At the hybrid DFT (HSE06) level, the (110) surface of AgAlTeS (I212121) (terminated by S over AgAl, from the bulk band edges) shows an E_vac − E_VBM of 5.99 eV.